crystal; symmetry; system; theory; remark; result
PbCdSn2Te4; P2/m; ε_[001] = -2.4%, uniaxial; PBEsol; without LO-TO splitting; highest Γ-point phonon frequency 118 cm-1
CuAl4; I4/mmm; -; PBEsol; -; atomic volume 14.9 A^3/atom
NbGa; Cmcm; -; SevenNet-0 (machine-learned potential); -; atomic volume 16.7 A^3/atom
Sr2As2O2Te2Se; C2/m; -; PBEsol+D3(BJ); doubtful: it includes the strain energy of another functional's geometry; heat of formation -1.38 eV atom⁻¹
Sn3AsO4F3; R3; -; LDA; doubtful: it includes the strain energy of another functional's geometry; heat of formation -1.92 eV atom⁻¹
BaSrMgAs2; Cmc21; -; r2SCAN+D3(BJ)-ATM; -; heat of formation -1.31 eV atom⁻¹
LiGeNO; Pmmn; -; LDA; doubtful; direction-averaged hole mass mh (harmonic mean) 0.770 m0
CsAgTe; P4/nmm; -; LDA; doubtful: it includes the strain energy of another functional's geometry; heat of formation -0.57 eV atom⁻¹
Cu2AgZn; P4/mmm; -; vdW-DF3-opt2; doubtful; ⟨vF⟩ 10.47 10⁵ m/s
Na2PtBr6; R-3; -; r2SCAN+D3(BJ); -; atomic volume 27.6 A^3/atom
HfSiO4; I41/amd; +3% isotropic strain within the (001) plane; SCAN0; -; calculated minimum direct band gap 8.182 eV
Cu4GaAl3; P4/mmm; -; MS1; -; density of states N(E) averaged over approximately EF ± 0.2 eV 0.263 states/eV per atom
MgHgSn2P4; I-4; ε_[001] = -1.6%, uniaxial; DD-RSH-CAM; -; calculated minimum direct band gap 1.249 eV
SrMg2Si2; I4/mmm; cell parameters taken from BaMg2Si2; MS2; -; calculated band gap Eg 0.00 eV
RbScGeBr6; P312; -; MS0; -; atomic volume 36.7 A^3/atom
Hf2V3Cu; R-3m; -; r2SCAN; -; "density of states N(E) averaged over approximately EF ± 0.2 eV 1.018 states/eV per atom; direction-averaged Drude plasma frequency 3.684 eV; Drude ħω_p (ab-plane component) 3.745 eV; ħω_p,c 3.558 eV; product of resistivity and electron mean free path, averaged over directions 10.79 10⁻¹⁶ Ω m²; basal-plane ρλ 10.40 10⁻¹⁶ Ω m²"
B2PSb; R3m; -; r2SCAN; without LO-TO splitting; highest Γ-point phonon frequency 785 cm-1
AsTaO4; I41/a; -; HSE06; -; calculated minimum direct band gap 3.596 eV
LaScSbTe; R3m; -; MS1; -; atomic volume 29.7 A^3/atom
Bi2TlO4F; C2/m; -; mTASK; -; calculated band gap Eg 2.39 eV
SnGe2Sb2Te6; R3m; -; r2SCAN+rVV10; -; "cell length a 4.252 angstrom; c 64.50 angstrom; ρ_calc 6.282 g/cc; ⟨dNN⟩ 2.938 angstrom; shortest center-to-vertex distance in the Ge coordination polyhedron 2.814 angstrom; d_max from Ge to its first coordination shell 2.816 angstrom"
Zn2Ge2P3Sb; C2; ε_[010] = -2.4%, uniaxial; PET-MAD-S 1.6 (machine-learned potential); -; atomic volume 21.6 A^3/atom
LaYTa2O8; P2; -; DD-RSH-CAM; -; calculated band gap Eg 6.82 eV
In2Au3P5; R3m; -; r2SCAN; -; K0 83 GPa